Relaxed structures from a DFT study of a Si vacancy near the interface of nitrided SiO2 on the polar faces of 4H-SiC

They can include metastable forms and reference structures, such as a clean host or a free molecule. Learned potentials proposed many of the starting structures, and made any amorphous part.

A periodic cell (C83H3N13O62Si121, charge -2), relaxed in r2SCAN:
282
Lattice="11.0972 0 0 -0.4268 11.089 0 -0.4669 -0.38 26.8402" pbc="T T T"
C 7.969 0.723 0.56
C 2.006 2.082 0.739
C 3.264 7.309 0.718
C 0.187 7.969 0.708
C 10.11 2.962 0.821
C 6.317 6.541 0.77
N 4.98 1.404 0.94
C 1.19 5.079 0.888
N 8.351 8.81 0.893
N 5.379 9.591 0.878
N 10.524 10.996 0.913
N 7.075 3.634 0.981
N 4.167 4.307 0.987
N 9.229 5.848 1.015
N 2.423 10.276 0.958
Si 9.713 1.158 1.346
Si 5.002 7.879 1.31
Si 10.023 9.314 1.32
Si 7.079 10.029 1.28
Si 1.554 0.349 1.405
Si 6.657 1.928 1.375
Si 3.734 2.613 1.406
Si 8.026 7.101 1.423
Si 1.971 8.575 1.359
Si 4.112 10.785 1.395
Si 0.743 3.355 1.467
Si 8.755 4.161 1.461
Si 5.817 4.8 1.457
Si 2.918 5.533 1.463
Si -0.182 6.271 1.498
C 9.665 1.162 3.239
C 4.966 7.799 3.212
C 1.968 8.522 3.242
C 10.101 9.266 3.218
C 7.103 10.056 3.196
C 1.553 0.407 3.28
C 6.685 1.881 3.253
C 3.684 2.618 3.289
C 0.723 3.357 3.324
C 8.81 4.115 3.319
C 5.829 4.855 3.309
C 2.854 5.582 3.321
C -0.145 6.309 3.34
C 7.953 7.084 3.285
C 4.114 10.762 3.269
Si 6.248 0.168 3.903
Si 3.259 0.898 3.948
Si 0.283 1.635 3.949
Si 8.379 2.377 3.914
Si 5.399 3.115 3.933
Si 7.527 5.356 3.937
Si 4.557 6.087 3.927
Si 1.567 6.814 3.935
Si 9.663 7.568 3.922
Si 6.672 8.325 3.877
Si 3.683 9.036 3.891
Si 0.697 9.766 3.908
Si 8.813 10.513 3.867
Si 2.424 3.846 3.977
Si 10.53 4.579 3.972
C 6.247 0.164 5.793
C 3.262 0.903 5.822
C 0.28 1.642 5.835
C 8.38 2.377 5.793
C 5.4 3.12 5.798
C 10.531 4.587 5.849
C 7.52 5.36 5.802
C 4.552 6.093 5.801
C 1.562 6.823 5.81
C 9.652 7.574 5.793
C 6.664 8.313 5.774
C 3.684 9.034 5.787
C 0.7 9.768 5.781
C 8.807 10.507 5.759
C 2.413 3.855 5.856
Si 9.665 1.135 6.41
Si 6.669 1.89 6.44
Si 8.791 4.117 6.407
Si 5.814 4.845 6.441
Si 2.85 5.588 6.435
Si -0.161 6.346 6.412
Si 7.946 7.082 6.422
Si 4.963 7.814 6.43
Si 1.977 8.552 6.446
Si 10.096 9.296 6.429
Si 7.099 10.029 6.417
Si 4.105 10.766 6.445
Si 1.565 0.41 6.517
Si 3.688 2.618 6.533
Si 0.729 3.342 6.561
C 1.536 0.321 8.309
C 9.653 1.127 8.271
C 6.681 1.87 8.323
C 3.779 2.66 8.324
C 8.721 4.14 8.263
C 5.799 4.878 8.321
C 2.854 5.601 8.296
C -0.187 6.415 8.271
C 7.943 7.083 8.308
C 4.97 7.811 8.318
C 1.998 8.539 8.338
C 10.063 9.308 8.315
C 7.095 10.017 8.308
C 4.112 10.756 8.332
C 0.565 3.505 8.434
Si 9.954 2.88 8.818
Si 1.116 5.235 8.844
Si -0.087 -0.05 8.925
Si 7.959 0.652 8.927
Si 4.912 1.427 8.94
Si 7.05 3.618 8.915
Si 4.091 4.299 8.941
Si 9.229 5.844 8.9
Si 6.243 6.573 8.937
Si 0.265 8.103 8.931
Si 8.387 8.801 8.933
Si 5.384 9.532 8.948
Si 3.265 7.308 8.951
Si 2.368 10.32 8.952
Si 0.762 3.301 10.355
C 10.055 2.832 10.667
C 1.162 5.128 10.706
C 7.969 0.638 10.832
C 7.112 3.601 10.814
C 9.263 5.809 10.8
C 6.269 6.554 10.842
C 0.275 8.04 10.846
C 8.405 8.785 10.836
C -0.121 -0.093 10.853
C 4.947 1.383 10.861
C 4.138 4.341 10.875
C 3.272 7.29 10.867
C 5.402 9.498 10.859
C 2.405 10.273 10.893
Si 9.707 1.149 11.404
Si 6.678 1.877 11.432
C 1.83 2.272 11.376
Si 8.856 4.056 11.359
Si -0.112 6.284 11.413
Si 7.989 7.048 11.416
Si 3.689 2.632 11.52
Si 5.856 4.824 11.468
Si 2.835 5.543 11.46
Si 4.982 7.759 11.487
Si 1.978 8.517 11.483
Si 10.116 9.287 11.466
Si 7.114 10.004 11.451
Si 4.125 10.742 11.473
Si 1.557 0.404 11.558
C 1.098 2.978 12.618
C 9.767 1.137 13.312
C 6.735 1.862 13.316
C 8.967 4.006 13.264
C 8.029 7.028 13.291
C 3.791 2.582 13.449
C 5.955 4.806 13.398
C 2.86 5.468 13.41
C -0.078 6.191 13.359
C 4.994 7.699 13.422
C 1.989 8.444 13.388
C 10.14 9.268 13.397
C 7.139 9.985 13.351
C 4.167 10.687 13.383
C 1.631 0.329 13.579
Si -0.258 4.278 13.568
Si 0.424 1.75 13.838
Si 2.307 3.678 13.835
Si 6.292 0.139 13.95
Si 8.469 2.33 13.888
Si 7.727 5.29 13.884
Si 9.714 7.523 13.926
Si 3.708 8.953 13.937
Si 8.842 10.524 13.935
Si 5.498 3.102 14.015
Si 4.588 5.932 14.041
Si 6.729 8.234 13.966
Si 3.377 0.854 14.054
Si 1.597 6.676 14.054
Si 0.744 9.686 14.098
C 0.723 3.317 14.944
O 8.455 2.188 15.542
O 8.014 5.368 15.511
H 6.756 8.217 15.45
O 3.51 8.895 15.57
O 8.607 10.726 15.583
N 6.358 0.396 15.706
O 3.693 0.943 15.689
O 4.571 5.648 15.695
N 9.567 7.687 15.656
N 5.461 3.084 15.79
N 1.645 6.734 15.86
N 0.758 9.367 15.856
H 0.534 3.438 16.003
Si 7.984 0.758 16.175
Si 5.121 1.448 16.315
Si 2.155 8.374 16.288
Si 9.042 6.231 16.407
Si 5.042 4.473 16.729
O 10.402 5.361 16.734
Si -0.599 8.701 16.705
Si 0.643 6.199 17.185
O 6.129 5.168 17.732
O 8.271 6.701 17.727
O 0.045 7.617 17.75
O 7.982 0.888 17.764
O 3.936 3.907 17.828
O 2.612 8.345 17.825
O 9.762 9.609 17.842
O 4.968 1.505 17.942
Si 6.913 6.343 18.503
O 1.19 5.616 18.633
Si 4.018 2.566 18.745
O 6.024 7.694 18.66
O 0.303 0.59 18.793
O 2.538 1.943 18.933
Si 10.021 10.423 19.206
Si 7.653 0.392 19.253
Si 2.499 8.813 19.346
O 6.054 10.35 19.297
O 2.099 10.379 19.361
Si 1.742 0.697 19.536
Si 5.576 8.842 19.711
O 9.023 -0.254 19.784
O 7.45 5.831 19.936
Si 0.699 6.358 20.03
O 3.987 8.755 19.969
O 7.428 1.729 20.133
O 10.154 6.213 20.128
O 1.465 7.812 20.108
O 4.6 2.801 20.231
O -0.372 9.784 20.565
Si 8.811 5.526 20.756
O 8.923 3.895 20.862
O 1.426 0.844 21.136
O 6.26 8.464 21.121
Si 7.913 2.712 21.338
O 1.185 5.643 21.409
Si 5.114 2.619 21.748
Si 0.209 10.672 21.82
O 6.537 3.388 21.889
O 5.433 1.078 22.158
O 8.567 6.132 22.225
O 7.6 10.441 22.163
O 8.641 1.85 22.505
Si 6.612 9.216 22.491
O 10.523 0.069 22.752
O 3.979 3.125 22.766
O 1.254 9.921 22.805
Si 8.969 0.344 23.013
Si 1.277 5.785 23.015
O 5.305 9.81 23.227
O 7.337 8.168 23.439
Si 5.28 0.237 23.536
Si 7.723 6.613 23.498
O 2.318 6.936 23.455
O 1.827 4.379 23.562
O 6.385 5.716 23.67
O -0.117 6.124 23.747
O 3.718 0.226 23.869
Si 3.178 3.667 24.057
Si 2.024 10.374 24.17
O 8.625 0.021 24.576
O 4.568 7.331 24.662
O 6.146 0.859 24.772
O 4.195 4.691 24.783
Si 5.283 5.882 24.836
O 8.625 6.547 24.813
Si 2.973 7.534 24.802
O 2.555 9.071 24.935
O 1.495 0.155 25.125
O 2.64 2.538 25.078
Si 10.112 6.059 25.12
O -0.064 2.176 25.225
O 8.265 2.37 25.353
Si 7.6 0.868 25.537
O 9.959 4.476 25.466
Si 1.41 1.669 25.714
Si 9.721 2.921 25.852
O 2.527 6.712 26.13
O -0.304 7.16 26.129
O 6.108 5.907 26.211
H 0.772 4.7 26.639

A periodic cell (C83H3N13O62Si121, charge -2), relaxed in r2SCAN:
282
Lattice="11.0972 0 0 -0.4268 11.089 0 -0.4669 -0.38 26.8402" pbc="T T T"
C 7.973 0.715 0.551
C 2.014 2.074 0.723
C 3.273 7.303 0.708
C 0.195 7.964 0.693
C 10.116 2.954 0.803
C 6.323 6.532 0.765
N 4.988 1.393 0.93
C 1.199 5.073 0.868
N 8.36 8.802 0.889
N 5.388 9.582 0.874
N 2.434 10.266 0.947
N 10.531 10.988 0.902
N 7.077 3.623 0.966
N 4.176 4.298 0.976
N 9.235 5.841 1
Si 9.718 1.15 1.33
Si 5.011 7.87 1.304
Si 1.98 8.568 1.35
Si 10.032 9.306 1.312
Si 7.088 10.02 1.274
Si 1.563 0.34 1.388
Si 6.663 1.919 1.367
Si 3.743 2.603 1.389
Si 0.75 3.348 1.445
Si 8.759 4.152 1.442
Si 5.824 4.79 1.45
Si 2.927 5.527 1.446
Si 8.034 7.092 1.416
Si 4.121 10.775 1.387
Si -0.173 6.267 1.477
C 9.67 1.151 3.221
C 6.694 1.872 3.248
C 4.977 7.789 3.208
C 1.978 8.514 3.236
C 10.112 9.257 3.213
C 7.113 10.046 3.192
C 1.563 0.397 3.264
C 3.695 2.607 3.272
C 0.73 3.35 3.3
C 8.812 4.104 3.295
C 5.838 4.843 3.305
C 2.866 5.578 3.303
C -0.134 6.307 3.315
C 7.965 7.073 3.28
C 4.123 10.752 3.265
Si 6.259 0.157 3.897
Si 3.267 0.89 3.933
Si 0.288 1.624 3.919
Si 8.391 2.37 3.904
Si 5.407 3.104 3.924
Si 2.435 3.842 3.947
Si 10.529 4.58 3.934
Si 7.539 5.343 3.932
Si 4.566 6.077 3.921
Si 1.575 6.803 3.924
Si 9.676 7.556 3.917
Si 6.685 8.313 3.873
Si 3.694 9.024 3.885
Si 0.708 9.758 3.899
Si 8.824 10.504 3.861
C 6.259 0.153 5.789
C 3.269 0.895 5.818
C 0.286 1.628 5.794
C 8.395 2.366 5.785
C 5.411 3.107 5.798
C 2.428 3.85 5.814
C 10.526 4.591 5.786
C 7.538 5.342 5.801
C 4.565 6.079 5.797
C 1.573 6.808 5.801
C 9.672 7.557 5.791
C 6.68 8.299 5.773
C 3.696 9.022 5.782
C 0.713 9.758 5.782
C 8.821 10.496 5.757
Si 9.682 1.128 6.407
Si 6.688 1.878 6.433
Si 8.821 4.103 6.412
Si 5.834 4.835 6.437
Si 2.859 5.572 6.43
Si -0.146 6.317 6.416
Si 7.966 7.064 6.422
Si 4.978 7.799 6.426
Si 1.989 8.533 6.439
Si 10.107 9.277 6.426
Si 7.115 10.016 6.415
Si 4.119 10.752 6.438
Si 1.564 0.412 6.485
Si 3.686 2.618 6.499
Si 0.72 3.352 6.479
C 1.532 0.255 8.303
C 9.678 1.115 8.274
C 6.706 1.862 8.314
C 3.845 2.665 8.316
C 0.613 3.461 8.268
C 8.784 4.105 8.276
C 5.838 4.856 8.317
C 2.869 5.577 8.295
C -0.149 6.355 8.284
C 7.968 7.059 8.309
C 4.985 7.792 8.314
C 2.008 8.515 8.329
C 10.087 9.272 8.312
C 7.115 10.004 8.305
C 4.128 10.74 8.324
Si 10.099 2.863 8.832
Si -0.108 -0.083 8.937
Si 7.988 0.642 8.927
Si 7.105 3.603 8.923
Si 4.125 4.32 8.95
Si 1.141 5.091 8.855
Si 9.261 5.813 8.912
Si 6.267 6.559 8.938
Si 3.277 7.281 8.949
Si 0.282 8.05 8.938
Si 8.402 8.779 8.934
Si 5.406 9.512 8.945
Si 4.961 1.393 8.95
Si 2.404 10.273 8.964
C 10.082 2.825 10.69
C 1.176 5.111 10.726
C -0.107 -0.109 10.849
C 7.999 0.625 10.83
C 5.023 1.348 10.846
C 2.104 2.01 10.813
C 7.139 3.593 10.825
C 9.276 5.798 10.821
C 6.282 6.544 10.841
C 8.418 8.773 10.836
C 4.158 4.327 10.865
C 3.289 7.263 10.863
C 0.286 8.018 10.857
C 5.422 9.479 10.852
C 2.442 10.201 10.878
Si 0.778 3.289 10.963
Si 9.722 1.139 11.415
Si 6.715 1.864 11.434
Si 3.73 2.579 11.43
Si 8.876 4.052 11.402
Si 7.998 7.041 11.427
Si 7.128 9.995 11.449
Si 1.611 0.371 11.467
Si 5.869 4.816 11.468
Si 2.85 5.529 11.465
Si -0.107 6.267 11.452
Si 4.992 7.746 11.485
Si 1.995 8.483 11.483
Si 10.126 9.277 11.47
Si 4.149 10.719 11.463
C 0.8 3.266 12.754
C 9.743 1.158 13.323
C 6.71 1.873 13.315
C 8.924 4.036 13.329
C 8.014 7.044 13.302
C 7.127 9.998 13.347
C 3.728 2.596 13.375
C 5.925 4.821 13.396
C 2.841 5.489 13.416
C -0.11 6.232 13.419
C 4.982 7.711 13.419
C 1.98 8.464 13.384
C 10.126 9.293 13.394
C 4.154 10.698 13.365
C 1.61 0.384 13.508
Si 0.389 1.814 13.834
Si 2.241 3.71 13.822
Si -0.338 4.351 13.794
Si 6.273 0.149 13.943
Si 8.435 2.348 13.911
Si 7.685 5.312 13.909
Si 9.695 7.56 13.943
Si 3.698 8.969 13.931
Si 8.825 10.544 13.938
Si 3.348 0.877 14.004
Si 5.446 3.115 13.983
Si 4.566 5.948 14.041
Si 6.714 8.25 13.967
Si 1.581 6.707 14.067
Si 0.732 9.729 14.071
C 0.746 3.298 15.092
O 7.969 5.422 15.536
H 6.731 8.24 15.451
O 3.657 0.961 15.642
O 8.417 2.191 15.562
O 3.504 8.92 15.564
O 8.577 10.732 15.585
N 6.323 0.402 15.699
O 4.562 5.673 15.697
N 9.531 7.741 15.67
N 5.403 3.095 15.76
N 0.749 9.407 15.836
N 1.638 6.77 15.866
Si 7.947 0.755 16.18
H 0.7 3.3 16.18
Si 5.078 1.457 16.288
Si 2.144 8.412 16.284
Si 9.006 6.288 16.421
Si 5.02 4.485 16.719
O 10.37 5.412 16.727
Si -0.607 8.746 16.698
Si 0.622 6.235 17.177
O 6.119 5.164 17.724
O 8.239 6.745 17.748
O 0.037 7.659 17.741
O 7.947 0.873 17.768
O 3.921 3.924 17.828
O 2.6 8.394 17.822
O 9.764 9.656 17.837
O 4.923 1.509 17.916
Si 6.884 6.344 18.509
O 1.168 5.642 18.62
Si 4.001 2.58 18.738
O 5.974 7.68 18.679
O 0.278 0.635 18.82
O 2.517 1.975 18.952
Si 10.008 10.452 19.212
Si 7.63 0.386 19.26
Si 2.474 8.841 19.347
O 6.032 10.345 19.311
O 2.075 10.408 19.367
Si 1.723 0.727 19.554
Si 5.544 8.839 19.725
O 9.003 -0.254 19.791
O 7.431 5.821 19.936
Si 0.682 6.375 20.021
O 3.955 8.775 19.987
O 7.413 1.73 20.132
O 10.138 6.219 20.12
O 1.44 7.832 20.1
O 4.609 2.8 20.216
O -0.381 9.802 20.563
Si 8.799 5.525 20.748
O 8.918 3.894 20.857
O 6.233 8.456 21.131
O 1.416 0.861 21.156
Si 7.909 2.71 21.334
O 1.179 5.655 21.394
Si 5.114 2.616 21.735
Si 0.202 10.677 21.824
O 6.536 3.387 21.889
O 5.434 1.076 22.15
O 8.562 6.131 22.219
O 7.592 10.431 22.16
O 8.638 1.843 22.495
Si 6.601 9.21 22.496
O 3.975 3.12 22.75
O 10.516 0.059 22.762
O 1.252 9.915 22.797
Si 8.96 0.337 23.007
Si 1.276 5.787 23
O 5.301 9.812 23.237
O 2.32 6.935 23.445
O 7.329 8.162 23.441
Si 5.276 0.241 23.531
O 1.826 4.379 23.541
Si 7.721 6.608 23.494
O 6.388 5.705 23.666
O -0.117 6.125 23.733
O 3.712 0.233 23.855
Si 3.175 3.664 24.039
Si 2.026 10.371 24.158
O 8.612 0.015 24.57
O 4.574 7.324 24.651
O 6.138 0.868 24.768
O 4.192 4.686 24.769
Si 5.283 5.873 24.829
O 8.627 6.542 24.806
Si 2.979 7.532 24.79
O 2.568 9.071 24.921
O 1.496 0.147 25.116
O 2.636 2.536 25.061
Si 10.115 6.056 25.107
O -0.063 2.168 25.209
O 8.265 2.367 25.341
Si 7.594 0.868 25.529
O 9.965 4.471 25.451
Si 1.412 1.663 25.698
Si 9.724 2.916 25.835
O 2.532 6.714 26.12
O -0.298 7.16 26.113
O 6.106 5.896 26.205
H 0.784 4.695 26.619

A periodic cell (C83H3N13O62Si121, charge -1, net moment 1 μB), relaxed in r2SCAN:
282
Lattice="11.0972 0 0 -0.4268 11.089 0 -0.4669 -0.38 26.8402" pbc="T T T"
C 7.967 0.722 0.557
C 2.004 2.081 0.734
C 3.262 7.308 0.712
C 0.185 7.968 0.703
C 10.108 2.961 0.816
C 6.317 6.539 0.765
N 4.979 1.403 0.938
C 1.189 5.079 0.885
N 8.35 8.809 0.893
N 5.379 9.59 0.875
N 10.521 10.996 0.911
N 7.073 3.632 0.981
N 4.166 4.307 0.986
N 9.227 5.847 1.016
N 2.422 10.275 0.956
Si 9.71 1.158 1.336
Si 5.002 7.877 1.298
Si 10.022 9.313 1.312
Si 7.079 10.029 1.27
Si 1.551 0.349 1.391
Si 6.656 1.927 1.366
Si 3.731 2.613 1.392
Si 5.816 4.799 1.449
Si 8.024 7.1 1.417
Si 1.969 8.574 1.351
Si 4.112 10.783 1.382
Si 0.74 3.354 1.456
Si 8.755 4.16 1.453
Si 2.917 5.534 1.454
Si -0.184 6.271 1.491
C 9.663 1.161 3.236
C 4.966 7.797 3.207
C 1.966 8.522 3.24
C 10.1 9.265 3.217
C 7.102 10.055 3.193
C 1.55 0.407 3.274
C 6.683 1.881 3.251
C 3.681 2.617 3.283
C 0.719 3.357 3.319
C 8.808 4.114 3.318
C 5.827 4.853 3.308
C 2.852 5.582 3.318
C -0.147 6.309 3.338
C 7.952 7.083 3.284
C 4.115 10.758 3.262
Si 6.249 0.165 3.893
Si 3.259 0.892 3.923
Si 0.281 1.636 3.937
Si 8.378 2.377 3.907
Si 5.397 3.113 3.917
Si 7.526 5.356 3.931
Si 4.555 6.087 3.919
Si 1.565 6.814 3.928
Si 9.661 7.568 3.916
Si 6.671 8.324 3.869
Si 3.683 9.032 3.881
Si 0.696 9.766 3.898
Si 8.812 10.512 3.86
Si 2.418 3.847 3.961
Si 10.527 4.58 3.965
C 6.248 0.162 5.789
C 3.265 0.894 5.804
C 0.281 1.643 5.832
C 8.379 2.377 5.793
C 5.399 3.117 5.796
C 2.408 3.853 5.849
C 10.529 4.587 5.848
C 7.518 5.358 5.802
C 4.55 6.091 5.798
C 1.56 6.822 5.809
C 9.652 7.575 5.792
C 6.663 8.312 5.772
C 3.685 9.031 5.783
C 0.702 9.769 5.781
C 8.807 10.508 5.757
Si 9.664 1.135 6.405
Si 6.671 1.884 6.43
Si 8.79 4.117 6.405
Si 5.812 4.846 6.431
Si 2.848 5.59 6.428
Si -0.164 6.346 6.41
Si 7.945 7.082 6.418
Si 4.965 7.811 6.425
Si 1.979 8.55 6.44
Si 10.096 9.297 6.423
Si 7.102 10.026 6.412
Si 4.112 10.756 6.433
Si 1.569 0.41 6.484
Si 3.683 2.609 6.461
Si 0.721 3.347 6.556
C 1.566 0.329 8.295
C 9.654 1.135 8.271
C 6.675 1.873 8.319
C 3.827 2.649 8.284
C 8.721 4.141 8.263
C 5.789 4.858 8.317
C 2.845 5.601 8.296
C -0.19 6.418 8.271
C 7.941 7.083 8.308
C 4.969 7.804 8.316
C 1.996 8.542 8.336
C 10.079 9.321 8.313
C 7.1 10.017 8.306
C 4.122 10.741 8.328
C 0.576 3.503 8.439
Si 9.958 2.886 8.822
Si 1.106 5.237 8.85
Si -0.089 -0.036 8.935
Si 7.962 0.648 8.932
Si 7.055 3.616 8.923
Si 9.227 5.846 8.904
Si 6.241 6.57 8.941
Si 0.265 8.102 8.937
Si 8.393 8.805 8.935
Si 4.941 1.378 8.959
Si 4.08 4.333 8.962
Si 3.265 7.312 8.957
Si 5.395 9.519 8.952
Si 2.39 10.306 8.962
Si 0.749 3.315 10.389
C 10.049 2.835 10.671
C 1.158 5.137 10.711
C 7.969 0.638 10.833
C 7.11 3.601 10.816
C 9.261 5.811 10.803
C 6.266 6.552 10.842
C 0.275 8.043 10.848
C 8.407 8.787 10.836
C -0.117 -0.086 10.855
C 4.945 1.379 10.863
C 4.129 4.338 10.878
C 3.272 7.29 10.868
C 5.403 9.495 10.861
C 2.407 10.272 10.894
Si 9.705 1.152 11.412
Si 6.681 1.878 11.442
C 1.837 2.268 11.368
Si 8.853 4.061 11.368
Si -0.117 6.289 11.424
Si 7.988 7.05 11.422
Si 3.692 2.629 11.543
Si 5.857 4.824 11.477
Si 2.828 5.548 11.473
Si 4.981 7.757 11.495
Si 1.977 8.515 11.492
Si 10.116 9.289 11.473
Si 7.115 10.003 11.458
Si 4.127 10.734 11.486
Si 1.56 0.401 11.575
C 1.099 2.98 12.613
C 9.766 1.139 13.313
C 6.733 1.863 13.319
C 8.964 4.008 13.269
C 8.026 7.03 13.292
C 5.951 4.807 13.399
C 2.857 5.47 13.413
C -0.08 6.195 13.363
C 4.992 7.7 13.425
C 1.988 8.445 13.388
C 10.139 9.272 13.397
C 7.138 9.987 13.353
C 4.167 10.687 13.387
C 3.791 2.583 13.455
C 1.631 0.33 13.58
Si -0.266 4.288 13.582
Si 0.422 1.752 13.837
Si 2.304 3.681 13.837
Si 8.467 2.331 13.896
Si 7.725 5.294 13.891
Si 9.71 7.528 13.934
Si 3.706 8.952 13.945
Si 8.84 10.526 13.942
Si 6.292 0.14 13.96
Si 5.499 3.104 14.027
Si 4.586 5.933 14.049
Si 6.728 8.236 13.973
Si 3.377 0.853 14.063
Si 1.596 6.68 14.065
Si 0.743 9.686 14.106
C 0.721 3.318 14.942
O 8.455 2.188 15.546
O 8.013 5.372 15.513
H 6.752 8.22 15.455
O 3.506 8.899 15.573
O 8.606 10.729 15.585
N 6.358 0.399 15.709
O 3.693 0.945 15.692
O 4.569 5.646 15.696
N 9.561 7.692 15.658
N 5.461 3.086 15.794
N 1.647 6.737 15.861
N 0.755 9.368 15.856
H 0.537 3.434 16.002
Si 7.983 0.759 16.186
Si 5.12 1.45 16.325
Si 2.153 8.378 16.299
Si 9.041 6.234 16.413
Si 5.042 4.476 16.739
O 10.405 5.364 16.723
Si -0.603 8.705 16.712
Si 0.643 6.2 17.19
O 6.13 5.173 17.732
O 8.273 6.701 17.731
O 0.045 7.619 17.747
O 7.978 0.889 17.771
O 3.934 3.907 17.83
O 2.612 8.35 17.83
O 9.756 9.612 17.842
O 4.967 1.508 17.947
Si 6.914 6.345 18.511
O 1.19 5.616 18.632
O 6.028 7.697 18.66
O 0.31 0.586 18.79
Si 4.017 2.569 18.755
O 2.539 1.944 18.942
Si 10.023 10.424 19.209
Si 7.654 0.394 19.265
O 6.056 10.352 19.304
Si 2.502 8.814 19.356
O 2.106 10.38 19.37
Si 1.744 0.696 19.543
Si 5.579 8.842 19.717
O 9.027 -0.248 19.788
O 7.452 5.829 19.939
Si 0.702 6.356 20.034
O 3.991 8.75 19.974
O 7.431 1.734 20.139
O 10.157 6.213 20.127
O 1.466 7.81 20.109
O 4.607 2.811 20.234
O -0.37 9.779 20.563
Si 8.814 5.528 20.76
O 8.927 3.899 20.87
O 1.421 0.841 21.14
O 6.265 8.458 21.123
Si 7.918 2.714 21.345
O 1.19 5.637 21.41
Si 5.118 2.621 21.751
Si 0.208 10.665 21.821
O 6.542 3.387 21.9
O 5.431 1.077 22.155
O 8.571 6.143 22.225
O 7.592 10.446 22.164
O 8.65 1.85 22.509
Si 6.609 9.216 22.493
O 10.522 0.055 22.756
O 3.982 3.124 22.769
O 1.255 9.913 22.805
Si 8.97 0.341 23.011
Si 1.282 5.782 23.014
O 5.299 9.807 23.224
O 7.337 8.175 23.447
Si 5.276 0.234 23.531
Si 7.724 6.619 23.496
O 2.327 6.932 23.453
O 1.827 4.377 23.568
O 6.386 5.721 23.668
O -0.111 6.127 23.746
O 3.715 0.226 23.87
Si 3.181 3.666 24.057
Si 2.024 10.37 24.167
O 8.626 0.022 24.577
O 4.571 7.331 24.683
O 6.142 0.856 24.77
O 4.198 4.69 24.787
Si 5.286 5.88 24.835
O 8.625 6.548 24.813
Si 2.974 7.533 24.801
O 2.555 9.069 24.939
O 1.494 0.151 25.126
O 2.642 2.538 25.081
Si 10.113 6.061 25.112
O -0.067 2.175 25.222
O 8.259 2.373 25.354
Si 7.596 0.869 25.526
O 9.96 4.479 25.469
Si 1.409 1.667 25.703
Si 9.718 2.922 25.841
O 2.518 6.711 26.129
O -0.305 7.159 26.13
O 6.115 5.896 26.212
H 0.768 4.701 26.636
